Simulation summary

gas-phase reaction SiMe2Cl2 + NH3 → SiMe2Cl(NH2) + HCl by CCSD(T)//PBE0-D3(BJ) (remark: not checked against measurements; the barrier from the reactants' complex may be much higher) → ΔH^‡ at 298 K for one step, referenced to isolated reactants 47.6 kJ/mol
gas-phase reaction CrO2(OiPr)2 → CrO2H(OiPr) + Me2CO by PBE0-D3(BJ) (remark: not checked against measurements) → enthalpy of activation at 298 K (one step) 192.3 kJ/mol, one-step activation entropy at 298 K and 1 bar 7 J/(mol K)
gas-phase reaction InH2(nPr) → InH3 + propene by ωB97M(2)//PBE0-D3(BJ) (remark: not checked against measurements) → enthalpy of activation at 298 K (one step) 135.5 kJ/mol
gas-phase reaction TiCp2(OtBu)2 → TiCp2(OH)(OtBu) + Me2C=CH2 by r²SCAN-D4//PBE0-D3(BJ) (remark: not checked against measurements) → enthalpy of activation at 298 K (one step) 209.4 kJ/mol
gas-phase reaction WF6 + NH3 → WF5(NH2) + HF by CCSD(T)//PBE0-D3(BJ) (remark: not checked against measurements; the barrier from the reactants' complex may be much higher) → ΔH^‡ at 298 K for one step, referenced to isolated reactants 97.0 kJ/mol
gas-phase reaction InH2F → InH + HF by ωB97M-V//PBE0-D3(BJ) in PySCF (remark: not checked against measurements) → enthalpy of activation at 298 K (one step) 180.8 kJ/mol
gas-phase reaction Nb(OEt)5 + H2O → Nb(OH)(OEt)4 + EtOH by ωB97M(2)//PBE0-D3(BJ) (remark: not checked against measurements; the saddle lies below the separated products; the reactants first form a complex; the barrier from the reactants' complex may be much higher) → ΔH^‡ at 298 K for one step, referenced to isolated reactants -17.5 kJ/mol
the gas-phase oxidative addition Co(CO)2(NO) + H2O → CoH(OH)(CO)2(NO) by PBE0-D3(BJ)//ωB97X-D3(BJ) (remark: the same calculation in ωB97M-V missed its lab check on activation energies; spin-contaminated) → activation enthalpy at 298 K relative to the separated reactants on the singlet surface 144.2 kJ/mol
formation of Ir(CO)4 and H2 from IrH(CO)4 and a free H atom via gas-phase abstraction by ωB97M-V//ωB97X-D3(BJ) (remark: this method missed its lab check on activation energies; strong spin-orbit coupling is left out) → H(TS) − H(separated reactants) at 298 K on the doublet (S = 1/2) surface 4.4 kJ/mol
the gas-phase reaction AsH2(tBu) + NH3 → AsH(tBu)(NH2) + H2 by CCSD(T)//PBE0-D3(BJ) (remark: not checked against measurements; the barrier from the reactants' complex may be much higher) → ΔH^‡ at 298 K for one step, referenced to isolated reactants 237.9 kJ/mol
gas-phase reaction Ge(OMe)4 + NH3 → Ge(NH2)(OMe)3 + MeOH by ωB97M(2)//PBE0-D3(BJ) (remark: not checked against measurements; the barrier from the reactants' complex may be much higher) → ΔH^‡ at 298 K for one step, referenced to isolated reactants 72.0 kJ/mol
gas-phase reaction InH2(iPr) → InH3 + propene by r²SCAN-D4//PBE0-D3(BJ) (remark: not checked against measurements) → enthalpy of activation at 298 K (one step) 126.1 kJ/mol
SnCl4 + Al(CH3)3 → Sn(CH3)Cl3 + Al(CH3)2Cl (gas-phase ligand exchange) by PBE0-D3(BJ)//ωB97X-D3(BJ) (remark: not checked against measurements) → activation enthalpy at 298 K relative to the separated reactants on the singlet surface -11.3 kJ/mol
gas-phase reaction Si(CH3)2(N(CH3)2)2 + SiH(OSiH3)3 → SiH(CH3)2(N(CH3)2) + Si(OSiH3)3(N(CH3)2), second reactant: a molecular model of a hydride; surface modeled: silica by PBE0-D3(BJ)//ωB97X-D3(BJ) (remark: not checked against measurements) → activation enthalpy at 298 K relative to the separated reactants on the singlet surface 87.1 kJ/mol
the gas-phase reaction SnH3(hmds) → SnH2 + SiMe3(NHSiMe3), hmds: bis(trimethylsilyl)amido by PBE0-D3(BJ) (remark: not checked against measurements) → enthalpy of activation at 298 K (one step) 186.2 kJ/mol, one-step activation entropy at 298 K and 1 bar -3 J/(mol K)
gas-phase reaction Al(Me-amd)I2 → Al(CH3)I2 + CH3NCNCH3, Me-amd: N,N'-dimethylacetamidinate by PBE0-D3(BJ) (remark: the same calculation in ωB97M-V missed its lab check on main-group barriers; the saddle lies below the separated products; a bond opens before this saddle, over an unknown barrier) → activation enthalpy at 298 K (one step) 250.1 kJ/mol, ΔS‡(298 K, 1 bar), single step 2 J/(mol K)
MoF5 + Si2H6 → MoHF4 + SiH3SiH2F (gas-phase ligand exchange) by PBE0-D3(BJ)//ωB97X-D3(BJ) (ωB97X-V for some structures) (remark: not checked against measurements) → H(TS) − H(separated reactants) at 298 K on the doublet (S = 1/2) surface 40.5 kJ/mol
formation of TiF3 and HF from TiF4 and a free H atom via gas-phase abstraction by CCSD(T)//ωB97X-D3(BJ) (remark: the same calculation in ωB97M-V missed its lab check on activation energies; its basis overbinds saddles with such heavy atoms, so the barrier is probably too low) → H(TS) − H(separated reactants) at 298 K on the doublet (S = 1/2) surface 87.3 kJ/mol
gas-phase reaction AlCl2(NEt2) → AlHCl2 + EtN=CHMe by CCSD(T)//PBE0-D3(BJ) (remark: not checked against measurements; the saddle lies below the separated products) → enthalpy of activation at 298 K (one step) 144.1 kJ/mol
gas-phase reaction HF + SiH(OSiH3)3 → H2 + SiF(OSiH3)3, second reactant: a molecular model of a hydride; surface modeled: silica by CCSD(T)//ωB97X-D3(BJ) (remark: not checked against measurements) → activation enthalpy at 298 K relative to the separated reactants on the singlet surface 122.3 kJ/mol
gas-phase reaction AsEt3 + HF → AsEt2F + C2H6 by PBE0-D3(BJ) (remark: not checked against measurements; the barrier from the reactants' complex may be much higher) → ΔH^‡ at 298 K for one step, referenced to isolated reactants 190.5 kJ/mol, entropy of activation at 298 K and 1 bar (elementary step, from separated reactants) -139 J/(mol K)
gas-phase reaction GeCl3(NEt2) → GeCl3(NHEt) + C2H4 by PBE0-D3(BJ) (remark: not checked against measurements) → enthalpy of activation at 298 K (one step) 284.9 kJ/mol, one-step activation entropy at 298 K and 1 bar -1 J/(mol K)
the gas-phase reaction VCp2 + H2O → VCp(OH) + CpH by ωB97M(2)//PBE0-D3(BJ) (remark: not checked against measurements; the saddle lies below the separated products; the barrier from the reactants' complex may be much higher) → ΔH^‡ at 298 K for one step, referenced to isolated reactants 120.4 kJ/mol
the gas-phase protolysis RuF5 + N2H4 → Ru(NH2NH)F4 + HF by PBE0-D3(BJ)//ωB97X-D3(BJ) (remark: the same calculation in ωB97M-V missed its lab check on activation energies) → H(TS) − H(separated reactants) at 298 K on the doublet (S = 1/2) surface -99.7 kJ/mol
the gas-phase reaction Si2H6 → SiH2 + SiH4 by CCSD(T)//ωB97M-V (remark: the same calculation in ωB97M-V missed its lab check; the saddle lies below the separated products) → enthalpy of activation at 298 K (one step) 181.6 kJ/mol
gas-phase reaction Mg(OiPr)2 → MgH(OiPr) + Me2CO by r²SCAN-D4//PBE0-D3(BJ) (remark: not checked against measurements; the saddle lies below the separated products) → enthalpy of activation at 298 K (one step) 103.1 kJ/mol
the gas-phase reaction WCl5 + SiH(NH2)3 → WHCl4 + SiCl(NH2)3, second reactant: a molecular model of a hydride on nitride; surface modeled: silicon nitride by r²SCAN-D4//ωB97X-D3(BJ) (remark: not checked against measurements; another of the model's groups binds in the highest saddle, which may lie too low; strong spin-orbit coupling is left out) → H(TS) − H(separated reactants) at 298 K on the doublet (S = 1/2) surface 14.3 kJ/mol
gas-phase reaction Si(NHEt)(NMe2)3 → SiH(NMe2)3 + HN=CHMe by CCSD(T)//PBE0-D3(BJ) (remark: not checked against measurements) → enthalpy of activation at 298 K (one step) 320.8 kJ/mol
gas-phase reaction ZrCl4 + H2O → ZrCl3(OH) + HCl by PBE0-D3(BJ) (remark: not checked against measurements; the saddle lies below the separated products; the barrier from the reactants' complex may be much higher) → ΔH^‡ at 298 K for one step, referenced to isolated reactants 12.6 kJ/mol, entropy of activation at 298 K and 1 bar (elementary step, from separated reactants) -129 J/(mol K)
oxidative addition reaction RhCl(CO) + H2 → RhH2Cl(CO) in the gas phase by ωB97M-V//ωB97X-D3(BJ) (remark: this method missed its lab check on activation energies) → H(TS) − H(separated reactants) at 298 K on the triplet (S = 1) surface 127.8 kJ/mol
gas-phase reaction BiPh3 + NH3 → BiPh2(NH2) + C6H6 by r²SCAN-D4//PBE0-D3(BJ) (remark: not checked against measurements; the barrier from the reactants' complex may be much higher) → ΔH^‡ at 298 K for one step, referenced to isolated reactants 142.2 kJ/mol
the gas-phase abstraction SiF4 + SiH3 → SiF3 + SiH3F by ωB97M-V//ωB97X-D3(BJ) (remark: this method missed its lab check on activation energies) → H(TS) − H(separated reactants) at 298 K on the doublet (S = 1/2) surface 114.5 kJ/mol